The initial uptake of (cyclopentadienyl)tris(dimethylamido)hafnium after the inhibitor butylphosphonic acid (100 Pa; a layer with a one-molecule gap in each cell wherever it stays) on clean copper (111) versus OH-terminated amorphous SiO2 (4.1 OH/nm²) (precursor at 10 Pa) was studied in transition-state theory on rev-vdW-DF2//r2SCAN+rVV10 (no better than guessing on published processes) (remark: this method missed its lab check on sticking probabilities; first steps on ideal surfaces, not a film's selectivity; one patch of a glass that a learned potential made; the slab has a lower form; this approach missed its lab check on selectivity; uptake on Cu(111) is rough; uptake on SiO2 may be too high), where its decadic logarithm of the uptake rate ratio r(Cu(111))/r(SiO2) at 150 °C equals -25.9, its decadic logarithm of the uptake rate ratio r(Cu(111))/r(SiO2) at 250 °C equals -22.2 and its decadic logarithm of the uptake rate ratio r(Cu(111))/r(SiO2) at 350 °C equals -19.6.